Simulation summary

monoclinic Cd₃In₂Sn₃O₁₂ in P2₁/m was studied in HSE, where its calculated least direct gap equals 2.32 eV. cubic Ba₇Ta₈O₂₄ in Pm-3m was studied in r²SCAN, where its density equals 8.61 g/cm³, its energy above competing phases equals 26 meV/atom, its cohesive energy equals 6.93 eV/atom and its states at Fermi level equals 0.22 per eV per atom. Within r²SCAN, Mg15ZnS16 in P-42m is found to have a volume of 22.5 Å³ per atom. Within r²SCAN+rVV10, orthorhombic Zn₂AsCl in Pbam is found to have a magnetic moment of 0.00 μB per atom. Zn2Sn5Te8 in R-3m was studied in r²SCAN, where its bulk modulus equals 31 GPa. Within r²SCAN, triclinic MgAl₃PTe₄ in P1 is found to have a calculated band gap of 2.22 eV. Within r²SCAN, cubic Rh₂ZnGa in Fm-3m is found to have a magnetic moment of 0.00 μB per atom. Hf5TaC6 in C2/m (slab: large) was studied in RPBE, where its adsorption energy of H by RPBE equals -0.20 eV.